Calculated properties

At the r2SCAN+rVV10 level, Ge2Se3S [P42/nmc] shows a ρ of 4.55 g/cm³, an energy relative to competing phases of 36 meV/atom and a cohesive energy (E_coh) of 3.49 eV/atom. At the r²SCAN level, LaY2CoNiZnSi5S [Pmmn] shows a ρ of 5.35 g/cm³, an energy relative to competing phases of 56 meV/atom, a cohesive energy (E_coh) of 5.04 eV/atom and a DOS at the Fermi level of 0.25 per eV per atom. At the r2SCAN+rVV10 level, Sn2MnVSb2 [F222] shows a ρ of 7.93 g/cm³, an energy relative to competing phases of 106 meV/atom, a cohesive energy (E_coh) of 3.55 eV/atom and a DOS at the Fermi level of 0.45 per eV per atom. According to r2SCAN+D4, Hf3C2Te2 [R-3m] has a ρ of 10.33 g/cm³, an energy relative to competing phases of 106 meV/atom and a DOS at the Fermi level of 0.42 per eV per atom. According to r²SCAN, Sn2Ca2Li2Te5 [P-3m1] has a ρ of 4.87 g/cm³, an energy relative to competing phases of 22 meV/atom and a cohesive energy (E_coh) of 3.39 eV/atom. According to r²SCAN, Nb2Mg3O8 [Cmce] has a ρ of 4.12 g/cm³ and a cohesive energy (E_coh) of 6.09 eV/atom. At the r2SCAN+D4 level, Ga2GeS2 [P-3m1] shows a ρ of 4.18 g/cm³ and an energy relative to competing phases of 42 meV/atom. According to r²SCAN, Al6Nb14BC7 [P63/m] has a ρ of 6.48 g/cm³, a cohesive energy (E_coh) of 6.62 eV/atom and a DOS at the Fermi level of 0.366 per eV per atom. At the r²SCAN level, CrFeSr2O8 [P-1] shows a ρ of 4.00 g/cm³, an energy relative to competing phases of 21 meV/atom and a cohesive energy (E_coh) of 5.08 eV/atom. At the r2SCAN+rVV10 level, B3ON2F [Pnma] shows a ρ of 2.32 g/cm³, an energy relative to competing phases of 28 meV/atom and a cohesive energy (E_coh) of 6.58 eV/atom. At the r²SCAN level, Rh2Ir2Si3As [Pc] shows a ρ of 10.76 g/cm³, an energy relative to competing phases of 37 meV/atom, a cohesive energy (E_coh) of 5.97 eV/atom and a DOS at the Fermi level of 0.20 per eV per atom. At the r2SCAN+rVV10 level, CsPr3CTe3 [P63/m] shows a ρ of 5.69 g/cm³ and an energy relative to competing phases of 107 meV/atom. At the r²SCAN level, U2Mo2C3 [C2/m] shows a ρ of 11.61 g/cm³, an energy relative to competing phases of 34 meV/atom, a cohesive energy (E_coh) of 6.72 eV/atom and a DOS at the Fermi level of 0.83 per eV per atom. At the r²SCAN level, GaHfTaN4 [Imma] shows a ρ of 9.54 g/cm³, an energy relative to competing phases of 105 meV/atom and a cohesive energy (E_coh) of 6.37 eV/atom. According to r²SCAN, Al7ZnRu5 [Cmmm] has a ρ of 7.17 g/cm³, an energy relative to competing phases of 52 meV/atom, a cohesive energy (E_coh) of 5.13 eV/atom and a DOS at the Fermi level of 0.32 per eV per atom. At the r²SCAN level, Hf5Sb3As [P63/mcm] shows a ρ of 11.93 g/cm³, a cohesive energy (E_coh) of 5.37 eV/atom and a DOS at the Fermi level of 0.57 per eV per atom.